DFT-r2SCAN gives the (100) YRhBi2 surface (space group P4/nmm) (11.3 Å film) a specific surface energy of 0.65 J m-2.

DFT-PBEsol predicts that the (11-20) TiTa2NbMo4 surface (space group R-3m) (4.5 Å film) has a specific surface energy of 2.82 J m-2.

HSE12s predicts that the (11-20) LaFe2Si surface (space group R3m) (5.9 Å film) (remark: doubtful: it includes the strain energy of another functional's geometry) has a specific surface energy of 1.03 J m-2.

DFT-PBEsol gives the (110) Mn3Co5Ni2 surface (space group P4/mmm) (3.4 Å film) (remark: not the ground state) a specific surface energy of 2.73 J m-2.